First-principles data

Q: What does r2SCAN+rVV10 give for AlBS3 [Cmc2_1, No. 36]?
A: The mean atoms-in-molecules (AIM) charge on Al is 2.38 e, the mean atoms-in-molecules (AIM) charge on B is 1.51 e and the mean atoms-in-molecules (AIM) charge on S is -1.30 e.

Q: What does r2SCAN+U give for CrMnCoO4 [P4_122, No. 91]?
A: The mean atoms-in-molecules (AIM) charge on Co is 1.37 e, the mean atoms-in-molecules (AIM) charge on Mn is 1.82 e, the mean atoms-in-molecules (AIM) charge on Cr is 1.85 e and the mean atoms-in-molecules (AIM) charge on O is -1.26 e.

Task: estimate the r²SCAN result for InCuNi2 [I4/mmm, No. 139].
Answer: mean atoms-in-molecules (AIM) charge on Ni -0.21 e, mean atoms-in-molecules (AIM) charge on Cu -0.05 e and mean atoms-in-molecules (AIM) charge on In 0.47 e

Q: What does r2SCAN+rVV10 give for KFr4Cl5 [Immm, No. 71]?
A: The average volume per atom is 41.2 Å^3/atom.

Task: estimate the HSE06 result for TlRb3Cs2F6 [C2/m, No. 12].
Answer: theoretical bandgap 5.58 eV

Q: What does r2SCAN+rVV10 give for NbRbFr2Te4 [I-42m, No. 121]?
A: The energy above the ground-state hull is 13 meV per atom, the ρ_calc is 5.05 g/cm3 and the E_form (SOC) is -0.939 eV atom⁻¹.

Task: estimate the r²SCAN result for Pt2RuY3 [P4/mmm, No. 123].
Answer: C11 198 GPa, C12 73.7 GPa, C13 92.0 GPa, C33 178 GPa, C44 42.6 GPa and C66 40.9 GPa

Q: What does r2SCAN shifted to the HSE06 gap give for CuRbC2 [P4_2/mmc, No. 131]?
A: The static refractive index n(0) is 1.87, the electronic part of the relative permittivity (εel) is 3.49, the optical constant n at 589 nm is 1.99, the optical anisotropy Δn in the long-wavelength limit is 0.322, the optical anisotropy Δn (589 nm) is 0.422 and the constringence is 8.3.

Q: What does r2SCAN+rVV10 give for BaSrNI [R-3m]?
A: The effective mass of conduction electrons within the a–b plane is 0.50 mₑ and the me* along c is 0.67 mₑ.

Q: What does r²SCAN give for 119Sn Mössbauer spectroscopy of Sn2Nb3Ti2 [C2/m, No. 12]?
A: The δIS (Sn, rel. to CaSnO3 or SnO2) is 1.58 mm/s, the quadrupole splitting ΔEQ of Sn is 0.45 mm/s, the electric field gradient Vzz at Sn is -5.28 ×10²¹ V/m² and the Sn quadrupolar asymmetry parameter ηQ is 0.43.

Task: estimate the r2SCAN+rVV10 result for MgTmCsS3 [Cmcm, No. 63].
Answer: Cs 5p orbital occupancy per atom 6.0, centre of gravity of the occupied Cs 5p states with respect to the top of the valence band -7.37 eV, Tm 5d orbital occupancy per atom 1.9, S 3p orbital occupancy per atom 5.1 and centre of gravity of the occupied S 3p states with respect to the top of the valence band -1.46 eV

Q: What does r²SCAN give for Cu2SbF8 [C2/m, No. 12]?
A: The first-neighbor distance r(Sb–F) is 1.89 Å and the first-neighbor distance r(Cu–F) is 1.96 Å.